First-principles data

HISS run on diamond cubic Si (Fd-3m), Sb on Si's site next to a vacancy of Si, net spin 0 μB at charge +1 and 1 μB at charge 0 (remark: the spin is unsure) finished: mass-weighted displacement ΔQ between the charge states (+1/0) = 1.71 amu^½ Å, largest displacement of an atom between the charge states (+1/0) = 0.23 Å